Simulation summary

| Compound | Symmetry | Case | Method | Remark | Ionization potential [eV] |
|---|---|---|---|---|---|
| Ca2GeS4 (001) | #70 | 11.3 Å film | DFT (r2SCAN) | - | 6.35 |
| CsI3Yb (001) | #62 | 4.2 Å film | DFT (PBEsol) | - | 3.35 |
| Ga2PoSe4 (101) | #87 | 9.7 Å film | revTPSS | - | 5.60 |
| LiLuS2 (101) | #141 | 9.5 Å film | N12 | - | 5.67 |
| RbLiSnCl6 | P312 | (11-20) surface, 9.7 Å film | DFT (PBEsol) | - | 6.62 |
| Gadox (gadolinium oxysulfide) | - | (10-11) surface, 5.9 Å film | DFT (r2SCAN) | - | 2.15 |
| InIrO4 (001) | #13 | 5.3 Å film | hybrid DFT (HSE06) | - | 6.60 |
| orthorhombic silicon diphosphide | #62 | 2D sheet, 3 layers | DFT-LDA | - | 5.81 |
| BiCdClS2 (100) | #12 | 12.7 Å film | DFT (PBEsol) | - | 4.96 |
| Hg2Zn2SeTe3 | P3m1 | (11-20) surface, 10.9 Å film | EV93 | - | 4.84 |
| Sr2ZnNAs | P21/m | (100) surface, 13.0 Å film | DFT (PBEsol) | - | 2.20 |
| AgP2S6V | - | Mg(P) center in a sheet, 1 in 4 | N12-SX | not the ground state; doubtful | 6.28 |
| ordered Mg0.4Cd0.6S0.6Se0.4 (11-20) | #160 | 6.2 Å film | PBEsol+D3 | - | 5.69 |
| Fe2Ga2S5 | #194 | 2D sheet, 1 layer | hybrid DFT (HSE06) | not the ground state; doubtful | 4.98 |
| AuBa2N (11-20) | #160 | 4.0 Å film | PBEsol+D3(BJ) | - | 2.31 |
| CaPS3 | #12 | 2D sheet, 1 layer | rev-vdW-DF2 | - | 6.98 |
| Br4I2K2Te (001) | #12 | 12.9 Å film | GAM | - | 5.84 |
| O6RaSb2 (11-20) | #162 | 8.0 Å film | rMS-RPBEl | - | 6.74 |
| AgScTe2 (001) | #113 | 13.7 Å film | hybrid DFT (HSE06) | - | 5.49 |
| Ca2PbBr6 | C2/m | sheet, 1 layer | r2SCAN+D3(BJ) | - | 7.34 |
| BaGeOsO6 | P312 | (11-20) surface, 5.2 Å film | r2SCAN+rVV10 | - | 5.80 |
| Ruddlesden-Popper Ba2O4Zr (100) | #139 | 4.2 Å film | r2SCAN+D3(BJ)-ATM | - | 3.97 |
| ordered In0.75Ga0.25P0.75Sb0.25 (010) | #38 | 20.9 Å film | mBEEF | - | 4.83 |
| CdInPS (11-20) | #160 | 8.3 Å film | hybrid DFT (HSE06) | - | 6.11 |